DFT results

Compound & Space group & Theory & Result \\
\hline
ordered LaAg2Ga0.5Al1.5 & #115 & r2SCAN & reflectivity at 450 nm 51 %; reflectivity at 550 nm 55 %; reflectivity at 633 nm 58 %; reflectivity at 650 nm 58 % \\
Tl2AgCrS4 & #15 & r2SCAN+rVV10 & total magnetic moment per atom 0.1 μB/atom \\
RaLa2CoS5 & #140 & r2SCAN shifted to the HSE06 gap & refractive index extrapolated to infinite wavelength 2.45; optical dielectric constant 6.02; RI at 589 nm 2.62; birefringence Δn at long wavelengths 0.035; birefringence at 589 nm 0.080; direct absorption edge (α = 1 μm⁻¹) 2.68 eV \\
CaPt2GaGe & #129 & r2SCAN & Drude plasma frequency 4.14 eV; vF,rms 5.55 ×10⁵ m/s; resistivity–mean free path product (ρλ) 17.1 ×10⁻¹⁶ Ω m²; minimum plasma frequency 2.96 eV; plasma frequency along the direction where it is highest 4.62 eV; resistivity × MFP along the best axis 13.7 ×10⁻¹⁶ Ω m² \\